Computed values

According to DFT (PBE), SnZr<sub>2</sub>SrBa<sub>2</sub>O<sub>9</sub> (space group #156) (+1% biaxial strain in the (0001) plane) has a V/N of 15.0 Å^3/atom.